Computed values

clean (100)-oriented TiN surface, H2 adsorbed on a full inhibitor layer of hexamethyldisilazane (bound by SiMe3(NHSiMe3) → Si2C6H18N* + ½ H2; 1.7 per nm²), 1.78 nm² periodic slab model by rev-vdW-DF2//r²SCAN+rVV10 (remark: r2SCAN+rVV10 missed its lab check on layers' densities and losses) => non-dissociative adsorption energy (negative if bound) -0.05 eV
a-TiO₂ with a surface OH coverage of 4.1 per nm², tetrakis(dimethylamido)hafnium adsorbed on a full inhibitor layer of trimethoxy(propyl)silane (bound by Si(nPr)(OMe)3 + H* → SiC5H13O2* + CH4O; 2.0 per nm²), 1.46 nm² periodic slab model by optB88-vdW//r²SCAN+rVV10 (remark: not checked against measurements; one patch of a glass that a learned potential made) => non-dissociative adsorption energy (negative if bound) -1.22 eV